Computed values

Within optB88-vdW//rev-vdW-DF2, MoO₂Cl₂ (g) + 3 CH₃OH (g) = Mo (s) + 3 HCHO (g) + 2 HCl (g) + 2 H₂O (g) (remark: this method missed its lab check, putting depositions too far uphill) is found to have a ΔE_elec of reaction of 4.18 eV, a free energy of reaction, ΔGr, at 200 °C and a partial pressure of 1 bar for each gas of 1.83 eV, a free energy of reaction, ΔGr, at 300 °C and a partial pressure of 1 bar for each gas of 1.43 eV and a free energy of reaction, ΔGr, at 400 °C and a partial pressure of 1 bar for each gas of 1.03 eV. the reaction 3/2 [RhCl(CO)2]2(g) + 11/6 Si3H8(g) → Rh3Si4(s) + 3/2 SiCl2(g) + 6 CO(g) + 22/3 H2(g) was studied in RPBE//rev-vdW-DF2 (remark: this method missed its lab check, putting depositions too far uphill), where its ΔE_elec of reaction equals -0.32 eV, its free energy of reaction, ΔGr, at 200 °C and a partial pressure of 1 bar for each gas equals -7.59 eV, its free energy of reaction, ΔGr, at 300 °C and a partial pressure of 1 bar for each gas equals -8.95 eV and its free energy of reaction, ΔGr, at 400 °C and a partial pressure of 1 bar for each gas equals -10.31 eV.